monoclinic HfO2 (P21/c), interstitial Rh, net spin 1 μB at charge +2 and 0 μB at charge +1; hybrid DFT (HSE06) (remark: the host also self-traps holes; such barriers missed their lab check, and real ones can be far lower); classical hole capture barrier at charge +1 from the configuration coordinate diagram 0.55 eV; Marcus barrier for hole capture in charge state +1 0.43 eV